First-principles data

We ran DFT (PBEsol) on tetragonal Fe1 Ni2 Pd1(100) surface (space group I4/mmm) (7.3 Å slab) and found that its surface energy is 2.38 J/m².

We ran DFT (PBE) on the (010) surface of Nb2AsP (space group Pc) (19.1 Å film) (remark: doubtful: it includes the strain energy of another functional's geometry) and found that its surface energy is 1.84 J/m².

When hexagonal Mo1 Pb2(0001) surface (space group P6_422) (12.6 Å slab) is calculated with DFT (PBEsol) (remark: doubtful: the cell's symmetry or starting geometry may have kept it from a lower structure), the surface energy is 0.74 J/m².

We ran DFT (PBEsol) on orthorhombic Cd1 Hg1 Te3 Zn1(100) surface (space group Imm2) (9.0 Å slab) and found that its surface energy is 0.25 J/m².

When orthorhombic ordered Sn0.5Ge0.5O2(100) surface (space group Cmmm) (9.7 Å slab) is calculated with PET-OMat-S+D3(BJ) (machine-learned potential), the surface energy is 1.37 J/m².

When orthorhombic Mo4 V1(010) surface (space group Fmmm) (6.7 Å slab) is calculated with MACE-MPA-0 (machine-learned potential), the surface energy is 2.85 J/m².

Experiment gives SiO2 (amorphous) a mean surface energy of 0.27 J/m² (surface enthalpy). We ran RPBE on the (110) face of stishovite (silicon dioxide) (6.0 Å slab) (remark: doubtful: it includes the strain energy of another functional's geometry) and found that its surface energy is 0.54 J/m².

When monoclinic Cd1 Hg1 S4 Zn2(010) surface (space group Cm) (7.9 Å slab) is calculated with PET-MAD-S 1.6 (machine-learned potential), the surface energy is 0.32 J/m².

We ran r2SCAN meta-GGA on the (111) surface of AuGa2 (space group Fm-3m) (3.5 Å film) (remark: doubtful: it includes the strain energy of another functional's geometry) and found that its surface energy is 0.62 J/m².

We ran revPBE+D3(BJ) on L12 Mg3Sn(111) surface (10.3 Å slab) (remark: doubtful: it includes the strain energy of another functional's geometry) and found that its surface energy is 0.92 J/m².

We ran r2SCAN meta-GGA on orthorhombic Co1 Fe5(010) surface (space group Cmmm) (6.0 Å slab) (remark: doubtful: it includes the strain energy of another functional's geometry) and found that its surface energy is 2.56 J/m².

We ran DFT (PBE) on tetragonal Hf1 Te8 W1(110) surface (space group P422) (9.3 Å slab) and found that its surface energy is 0.13 J/m².

When tetragonal lead difluoride(001) surface (space group P4_12_12) (10.0 Å slab) is calculated with r2SCAN meta-GGA, the surface energy is 0.37 J/m².

When tetragonal Au1 Zr2(100) surface (space group I4/mmm) (8.3 Å slab) is calculated with DFT (PBE), the surface energy is 1.75 J/m².

We ran PET-OMat-S (machine-learned potential) on orthorhombic Sc1 Si2 V1(010) surface (space group Pmc2_1) (5.0 Å slab) and found that its surface energy is 1.59 J/m².

We ran DFT (PBEsol) on the (010) surface of HfZrNbN3 (space group Imm2) (4.5 Å film) and found that its surface energy is 1.61 J/m².

We ran DFT (PBE) on the (11-20) surface of Al2PSb (space group P3m1) (6.1 Å film) (remark: doubtful: it includes the strain energy of another functional's geometry) and found that its surface energy is 0.54 J/m².

We ran EAM (force field) on rhombohedral Co2 Cu2 Ni3(11-20) surface (space group R3m) (3.7 Å slab) and found that its surface energy is 2.05 J/m².

When orthorhombic ordered In0.5Ga0.5N(010) surface (space group Pmc2_1) (5.8 Å slab) is calculated with DFT (PBEsol), the surface energy is 1.45 J/m².

We ran r2SCAN meta-GGA on the (100) surface of Cd3SeS2 (space group Imm2) (6.3 Å film) and found that its surface energy is 0.45 J/m².

When the (100) surface of SnGe (space group Fmmm) (8.2 Å film) is calculated with r²SCAN+SOC (remark: doubtful: it includes the strain energy of another functional's geometry), the surface energy is 0.51 J/m².

We ran DFT (PBEsol) on the (11-20) surface of Ga2Al3As5 (space group R3m) (4.1 Å film) (remark: doubtful: it includes the strain energy of another functional's geometry) and found that its surface energy is 0.66 J/m².

We ran r2SCAN meta-GGA on cubic Hg1 Pt3(111) surface (space group Pm-3m) (9.3 Å slab) and found that its surface energy is 1.12 J/m².

When β-lithium sulphate(100) surface (space group P2_1/c) (8.1 Å slab) is calculated with SCAN (remark: doubtful: it includes the strain energy of another functional's geometry), the surface energy is 0.36 J/m².

We ran EAM (force field) on rhombohedral Cu3 Ni1(11-20) surface (space group R-3m) (6.2 Å slab) and found that its surface energy is 2.42 J/m².

We ran DFT (PBE) on the (100) surface of CrPAs (space group C2/m) (7.3 Å film) (remark: doubtful: it includes the strain energy of another functional's geometry) and found that its surface energy is 1.25 J/m².

When monoclinic ordered TiSi0.5Ge1.5(100) surface (space group C2) (8.7 Å slab) is calculated with DFT (PBE), the surface energy is 1.38 J/m².

When monoclinic ordered In0.75Ga0.25As(010) surface (space group Cm) (8.5 Å slab) is calculated with DFT (PBEsol), the surface energy is 0.54 J/m².

When the (110) surface of L10 PdAu (space group P4/mmm) (6.0 Å film) is calculated with DFT (PBE) (remark: doubtful: it includes the strain energy of another functional's geometry), the surface energy is 1.28 J/m².

We ran PET-OMat-S (machine-learned potential) on CsCl-type VFe(110) surface (12.0 Å slab) and found that its surface energy is 2.39 J/m².

When monoclinic Al2 As3 B2 Sb1(010) surface (space group Cm) (7.4 Å slab) is calculated with DFT (PBEsol), the surface energy is 0.68 J/m².

We ran DFT (PBEsol) on ferroelectric lithium tantalate(11-20) surface (7.7 Å slab) and found that its surface energy is 1.44 J/m².